At the r2SCAN+rVV10 + transition-state theory with a kT/h prefactor level, a Ga dangling bond back-bonded to three N atoms near the interface of SiO2 on the polar faces of GaN (0.7 Å into the GaN from interface 1, the Ga face, (0001), of GaN against SiO2, total charge 0, reaction: among the atoms of Ga-H + H′2, a step that breaks Ga-O, Ga-H and H-H and forms Ga-H and H-H) (remark: one path at one site in one model; a more direct path may be much lower; the products have a lower arrangement; not checked against measurements) shows a log10 of the zero-point-corrected reverse rate per second (at 125 °C) of 10.6 and a log10 of the zero-point-corrected reverse rate per second (at 400 °C) of 11.8.
At the r2SCAN+rVV10 + transition-state theory with a kT/h prefactor level, a regular Si-O bond near the interface of HfO2 on Si(001) (0.1 Å into the Si from interface 2, the lower (001) face of Si against HfO2, total charge 0, reaction: Si-O + H2 → Si-H + H-O) (remark: one path at one site in one model; the products have a lower arrangement; not checked against measurements) shows a log10 of the zero-point-corrected reverse rate per second (at 125 °C) of 6.0 and a log10 of the zero-point-corrected reverse rate per second (at 400 °C) of 9.0.
According to HISS + transition-state theory with a kT/h prefactor, a near-interfacial In DB backed by one O and two As in the HfO2/InAs(001) heterostructure (In-terminated substrate) (0.3 Å into the InAs from interface 1, the upper cation-terminated (001) face of InAs against HfO2, total charge +1, reaction: In-H → bare In + H in a nearby bond) (remark: one path at one site in one model; the bonds that change differ from those named; an end point may not be fully relaxed; not checked against measurements) has a log10 of the zero-point-corrected reverse rate per second (at 125 °C) of 9.0 and a log10 of the zero-point-corrected reverse rate per second (at 400 °C) of 10.8.
At the r2SCAN + transition-state theory with a kT/h prefactor level, a regular Si-O bond near the interface of an amorphous SiO2 film on β-Ga2O3(-201) (1.7 Å into the amorphous SiO2 from interface 1, total charge 0, reaction: Si-O + H2 → Si-H + H-O) (remark: one path at one site in one model; the bonds that change differ from those named; an end point may not be fully relaxed; more than one step, with one saddle converged; not checked against measurements) shows a log10 of the zero-point-corrected reverse rate per second (at 125 °C) of -6.3 and a log10 of the zero-point-corrected reverse rate per second (at 400 °C) of 1.8.